## BaNi2Si in P6_3/mmc
r2SCAN+rVV10 results
formation energy: -0.44 eV/atom

## Cs2MnF2Cl4 in I4/mmm
PBEsol results
formation energy: -1.92 eV/atom

## Ba8GaFe3Se4 in Cm
r²SCAN results
formation energy: -1.01 eV/atom

## Cs3Au2I in P4/mmm
r²SCAN results
formation energy: -0.87 eV/atom

## Ba2Y2Ge2O in I4/mmm
r²SCAN results
formation energy: -1.57 eV/atom

## Hf2Pt2GaBi in I-42d
r²SCAN results
formation energy: -0.92 eV/atom

## CrIrGa2 in Fm-3m
PBEsol results
formation energy: -0.22 eV/atom

## SbAlTe3 in P-1
SCAN+rVV10 results
remark: doubtful: it includes the strain energy of another functional's geometry
formation energy: -0.16 eV/atom

## Hf3Pt2Se10 in C2/m
PET-MAD-S 1.6+D3(BJ) (machine-learned potential) results
formation energy: -1.09 eV/atom

## Zr2TiTe6 in C2/m
rVV10 results
formation energy: -0.77 eV/atom

## V7Ru5 in Cmmm
HSE06 results
remark: doubtful: it includes the strain energy of another functional's geometry
formation energy: -0.43 eV/atom

## Sc8CS4 in R-3m
r²SCAN results
formation energy: -1.49 eV/atom

## lead metastannate in I4/mcm
rSCAN results
formation energy: -1.67 eV/atom

## Ti3Ir in Immm
r2SCAN+SOC results
remark: doubtful: it includes the strain energy of another functional's geometry
formation energy: -0.62 eV/atom

## MgCd3Zn2Te2S4 in Cm
PBEsol results
formation energy: -0.67 eV/atom

## TaMo3W2Al2 in I4mm
RPA@r2SCAN results
formation energy: 0.02 eV/atom

## Ca2AlGa3B4O14 in R3
SCAN results
remark: doubtful: it includes the strain energy of another functional's geometry
formation energy: -2.72 eV/atom

## Ta3Mo8 in C2/m
PBEsol results
formation energy: -0.14 eV/atom

## Y6C2NTe3 in C2/m
r2SCAN+SOC results
remark: doubtful: it includes the strain energy of another functional's geometry
formation energy: -1.31 eV/atom

## Zr8C3N2 in C2/m
LDA results
remark: doubtful: it includes the strain energy of another functional's geometry
formation energy: -1.27 eV/atom

## Co2Pd3Ni2 in R3m
r²SCAN results
formation energy: 0.07 eV/atom

## SrThCl6 in R-3
PBEsol results
formation energy: -2.29 eV/atom

## Ta5Ti6NbAl12 in I4/mmm
BEEF-vdW results
remark: doubtful: it includes the strain energy of another functional's geometry
formation energy: -0.33 eV/atom

## Mg2In9Ga in P4/mmm
r2SCAN+SOC results
remark: doubtful: it includes the strain energy of another functional's geometry
formation energy: -0.02 eV/atom

## Sn3Ge3S4Te2 in Cm
SG4 results
remark: doubtful: it includes the strain energy of another functional's geometry
formation energy: -0.28 eV/atom

## Cs5CuBi2 in R-3m
HSE06 results
formation energy: -0.36 eV/atom

## RhSb3Se8 in R-3m
r2SCAN+D3(BJ) results
formation energy: -0.29 eV/atom

## Sc2SnO2 in I4/mmm
rVV10 results
formation energy: -2.59 eV/atom

## RbMgIrCl6 in P312
LDA results
remark: doubtful: it includes the strain energy of another functional's geometry
formation energy: -1.49 eV/atom

## Ga2SiTe in I-42d
MS-PBEl results
formation energy: -0.11 eV/atom

## RhNi4Cu4 in I4/mmm
PBEsol results
formation energy: 0.05 eV/atom

## Sc2GeTe in R3m
LDA results
remark: doubtful: it includes the strain energy of another functional's geometry
formation energy: -1.04 eV/atom